| crystal | space group | system | theory | average volume per atom [Å³ per atom] |
|---|---|---|---|---|
| hexagonal tricobalt nitride | - | - | DFT (PBEsol) | 9.2 |
| tetragonal Rb3NbO4 | I-42m | (100)-plane biaxial strain: +4.5% | DFT (r2SCAN) | 25.0 |